Calculated properties

PBE0-D3(BJ)//ωB97X-D3(BJ) predicts that the gas-phase reaction Si(CH3)3(N(CH3)2) + HOSiH2OSiH2OH → Si(CH3)3(OSiH2OSiH2OH) + HN(CH3)2 (second reactant: a molecular model of a pair of neighbouring silanols; surface modeled: silica) (remark: not checked against measurements; a proton relay through the neighboring OH wasn't searched, and can be far lower; part of the path wasn't followed, so the barrier may be higher) has an enthalpy of activation at 298 K (singlet pathway, from separated reactants) of 19.8 kJ/mol.
r2SCAN-D4//ωB97X-D3(BJ) predicts that the gas-phase oxidative addition RhCl(CO) + CH3CH2I → Rh(C2H5)ClI(CO) (remark: the same calculation in ωB97M-V missed its lab check on activation energies; backside and radical paths weren't searched) has an enthalpy barrier at 298 K with respect to the free reactants on the triplet potential energy surface of -4.7 kJ/mol.
PW6B95-D3(BJ)//ωB97X-D3(BJ) gives the gas-phase conversion of Pt(CH2CHCH2)2 to Pt(CH2CHCH2)Cl via protonolysis by HCl with release of CH3CHCH2 (remark: the same calculation in ωB97M-V missed its lab check on activation energies; a lower saddle may exist) an enthalpy of activation at 298 K (singlet pathway, from separated reactants) of 73.4 kJ/mol.
CCSD(T)//PBE0-D3(BJ) gives the gas-phase reaction Pb(OiPr)2 → Pb(OH)(OiPr) + propene (remark: not checked against measurements) a one-step enthalpy of the transition state relative to the reactants at 298 K of 253.3 kJ/mol.